DFT results

r²SCAN+rVV10 shifted to the HSE06 gap predicts that Tl3Sm2TmSe6 (C2/m) (remark: 4f levels left out) has a calculated onset energy in excess of the band gap E_g of 1.06 eV, a direct absorption edge (α = 10 μm⁻¹) of 3.41 eV, a direct optical absorption coefficient α at λ = 589 nm of 0.00 per μm and a theoretical maximum power conversion efficiency of a 0.5 μm thick solar cell from direct absorption of 4.7 %.
r2SCAN predicts that CsMn(CN)3 (Fm-3m) has an imaginary part of the interband dielectric function at 3 eV of 0.05 and an imaginary part of the interband dielectric function at 5 eV of 5.1.
r2SCAN predicts that Ba2BiZrO6 (P-1) has a calculated SOC-corrected band gap of 0.00 eV.
r²SCAN+rVV10 predicts that Tl3Sr2PaSe6 (C2/m) has a number of 6s electrons per thallium atom in filled states of 1.9, a thallium 6s band centre (filled states only, valence band top at zero) of -4.23 eV, a number of 6p electrons per thallium atom in filled states of 1.0, a number of 6d electrons per protactinium atom in filled states of 2.8, a number of 5f electrons per protactinium atom in filled states of 1.7 and a protactinium 5f band centre (filled states only, valence band top at zero) of -1.14 eV.